TiBr₂Cl (space group Amm2), -0.5% equibiaxial strain in (100)
functional: r2SCAN+D3(BJ)
volume: 26.4 Å³/atom

Nb₅Se₄ (space group I4/m), +2% equibiaxial strain in (110)
functional: DFT-r2SCAN
volume: 19.4 Å³/atom

HfZr₃O₈ (space group P422)
functional: WC
computed band gap: 3.80 eV

wurtzite MgTe
functional: DFT-PBEsol
hole mass (harmonic mean over directions): 0.443 m_e
shear modulus (Hill average): 11.13 GPa
Young's modulus (Hill average): 30.30 GPa
elastic constant C11: 52.50 GPa
elastic constant C12: 31.01 GPa

Fe₂PdNi₅ (space group Pbam), +1% equibiaxial strain in (001)
functional: DFT-r2SCAN
net moment: 1.26 μB/atom

Cs₂NaNF₆ (space group Fm3̄m)
functional: RPA@r2SCAN
energy of formation: -1.57 eV/atom

MnAgIn₂Te₄ (space group I4̄2m), +3% biaxial strain parallel to (001), zero out-of-plane strain
functional: HSEsol
net moment: 0.51 μB/atom

LaYSc₂O₆ (space group P4/mmm)
functional: DFT-PBEsol
computed band gap: 2.50 eV

Ag₂CdSnSe₃Te (space group Cm)
functional: DFT (LDA)
volume: 28.1 Å³/atom

Mn₂CoAl₃ (space group P4/mmm), -3% equibiaxial strain in (001)
functional: DFT-PBEsol
density of states within about 0.2 eV of the Fermi level: 0.442 states/eV per atom
spin polarisation near the Fermi level: -20.28 %
largest spin moment on one atom: 2.282 μB
magnetocrystalline anisotropy (positive for an easy axis): 0.108 meV/atom
magnetocrystalline anisotropy per volume (positive for an easy axis): 1.443 MJ/m³
orbital moment of the most magnetic element: 0.024 μB

MgTi3Fe4 (space group R-3m)
functional: DFT-PBEsol
remark: without LO-TO splitting
top optical phonon: 364 cm-1

PbHgS2 (space group C2/m)
functional: DFT-PBEsol
volume: 22.8 Å³/atom

Yb₂PdAuSb₂ (space group P4̄m2)
functional: DFT-PBEsol
lowest optical phonon at the zone centre (negative if imaginary): 63.38 cm⁻¹

Ir2C (space group Pnnm), on the lattice of Co2C
functional: DFT-PBEsol
density of states within about 0.2 eV of the Fermi level: 0.303 states/eV per atom

TaNiGe (space group Pnma)
functional: LDA (VWN)
density of states within about 0.4 eV of the Fermi level: 0.563 states/eV per atom

CuBiS (space group P1)
functional: DFT-PBEsol
remark: without LO-TO splitting
top optical phonon: 326 cm-1

CdHgSe₂ (space group I4̄2d)
functional: DFT-HSE06
volume: 29.3 Å³/atom

CrFeH (space group Pmma), +1.5% equibiaxial strain in (100)
functional: PET-MAD-S 1.6 (machine-learned potential)
energy relative to the unstrained cell: 4.767 meV/atom
mean in-plane stress, positive in tension: 6.527 GPa

RbLi₂LaCl₆ (space group R3̄)
functional: SevenNet-l3i5 (machine-learned potential)
lowest optical phonon at the zone centre (negative if imaginary): 45.61 cm⁻¹

HfCrRuAl (space group F4̄3m), parallel spins
functional: SCAN+rVV10
net moment: 0.75 μB/atom

Nb₂MnRu₃ (space group P4/mmm)
functional: WC
remark: not the ground state
volume: 14.9 Å³/atom

NpNi₂Si₂ (space group I4/mmm)
functional: HSE12
remark: not the ground state
net moment: 0.72 μB/atom

CdTiN₂ (space group I4̄2d)
functional: DFT-PBEsol
lowest optical phonon at the zone centre (negative if imaginary): 103.0 cm⁻¹
mean electronic relative permittivity: 8.093
long-wavelength refractive index (mean over directions): 2.845
birefringence (extraordinary less ordinary index): 0.061

Ti2CrAg (space group P4/mmm)
functional: WC
density of states within about 0.2 eV of the Fermi level: 0.935 states/eV per atom
mean Fermi velocity: 2.995 10⁵ m/s